Calculated properties

[DFT-PBEsol] CdMgZnSSe₂ [Cc]: average high-frequency dielectric constant = 6.062, orientationally averaged refractive index in the long-wavelength limit = 2.462
[TASK] Sn2Pb2SSe3 [R3m]: direction-averaged hole mass mh (harmonic mean) = 0.135 m0
[SevenNet-l3i5 (machine-learned potential)] SrTaNO2 [P4mm]: cell volume per atom = 13.7 A^3/atom
[DFT-PBEsol] ZrAu [P4/nmm]: density of electronic states g(E) within roughly 0.2 eV on either side of the Fermi level = 0.531 states/eV per atom, mean Fermi velocity ⟨vF⟩ = 5.069 10⁵ m/s, modulus of rigidity (Hill average) = 63.44 GPa, Hill Young's modulus EH = 166.0 GPa, elastic modulus C11 = 194.4 GPa, elastic modulus C12 = 121.0 GPa
[hybrid DFT (HSE06)] Ir₂PdMg₃ [Cmmm]: calculated band gap Eg = 0.00 eV
[DFT (LDA)] InGeTe2 [R-3m] (remark: without LO-TO splitting): highest-frequency Γ mode without LO–TO splitting = 150 cm-1
[hybrid DFT (HSE06)] BaLaZn₂Ga₂ [P3̄m1]: ΔEf = -0.51 eV per atom
[DFT-PBEsol] BaAgC₂ [P4/mmm]: lowest zone-center optical phonon frequency (negative if imaginary) = -248.2 cm-1
[hybrid DFT (HSE06)] LiRuF₆ [R3̄]: ΔEf = -2.23 eV per atom
[DFT-PBEsol] Si2CGe [Pmm2]: cell volume per atom = 15.4 A^3/atom
[HSE06+BSE] MgZnO₂ [Cmmm]: n(589 nm) with excitonic effects = 1.915
[DFT (r2SCAN)] Ca3SnSe4 [P4/mmm], -0.8% biaxial strain in the (001) plane: calculated minimum direct band gap = 0.500 eV